{"compound": "BaMo2H8", "space_group": "Cm", "method": "r²SCAN", "first-neighbor distance r(Mo–H) [angstrom]": 1.76, "d_NN(H–H) [angstrom]": 1.80, "first-neighbor distance r(Ba–H) [angstrom]": 2.68}
{"compound": "Br8CoK3Na3", "space_group": "R-3m, rhombohedral", "method": "r2SCAN+U+rVV10", "first-neighbor distance r(Co–Br) [angstrom]": 2.66, "first-neighbor distance r(Na–Br) [angstrom]": 2.95, "first-neighbor distance r(K–Br) [angstrom]": 3.20}
{"compound": "Pd2Y", "space_group": "P6/mmm, hexagonal", "method": "r²SCAN", "d_NN(Pd–Pd) [angstrom]": 2.57, "first-neighbor distance r(Y–Pd) [angstrom]": 3.11}
{"compound": "IrO6Sb2", "space_group": "P4_2/mnm, tetragonal", "method": "r²SCAN", "first-neighbor distance r(Ir–O) [angstrom]": 2.05, "first-neighbor distance r(Sb–O) [angstrom]": 2.06}
{"compound": "Bi4La3Y", "space_group": "Cmmm, orthorhombic", "method": "r2SCAN+rVV10", "first-neighbor distance r(Y–Bi) [angstrom]": 3.22, "first-neighbor distance r(La–Bi) [angstrom]": 3.27}
{"compound": "Cu2MoNi4", "space_group": "Cmmm, orthorhombic", "method": "r²SCAN", "d_NN(Cu–Cu) [angstrom]": 2.32, "first-neighbor distance r(Ni–Cu) [angstrom]": 2.35, "first-neighbor distance r(Mo–Ni) [angstrom]": 2.50}
{"compound": "MgPt2Sc2", "space_group": "P4/mbm, tetragonal", "method": "r²SCAN", "first-neighbor distance r(Sc–Pt) [angstrom]": 2.73, "first-neighbor distance r(Mg–Pt) [angstrom]": 2.87}
{"compound": "C8H12Ag2FeN4O2S2", "space_group": "P21/c", "method": "r2SCAN+rVV10", "first-neighbor distance r(C–H) [angstrom]": 1.09, "first-neighbor distance r(C–N) [angstrom]": 1.16, "first-neighbor distance r(O–S) [angstrom]": 1.54, "first-neighbor distance r(Fe–N) [angstrom]": 1.89, "first-neighbor distance r(Ag–C) [angstrom]": 2.03}
{"compound": "Al4Fe8U", "space_group": "I4/mmm, tetragonal", "method": "r²SCAN", "d_NN(Fe–Fe) [angstrom]": 2.42, "d_NN(Al–Al) [angstrom]": 2.60, "first-neighbor distance r(U–Al) [angstrom]": 3.01}
{"compound": "Li5O5Ru", "space_group": "C2/m, monoclinic", "method": "r²SCAN", "first-neighbor distance r(Li–O) [angstrom]": 1.93, "first-neighbor distance r(Ru–O) [angstrom]": 1.94}
{"compound": "AlBr4Li", "space_group": "I-4, tetragonal", "method": "r2SCAN+rVV10", "first-neighbor distance r(Al–Br) [angstrom]": 2.32, "first-neighbor distance r(Li–Br) [angstrom]": 2.52}
{"compound": "FeNi5Sb", "space_group": "P4/mmm, tetragonal", "method": "r²SCAN", "first-neighbor distance r(Fe–Ni) [angstrom]": 2.47, "d_NN(Ni–Ni) [angstrom]": 2.47, "first-neighbor distance r(Ni–Sb) [angstrom]": 2.57}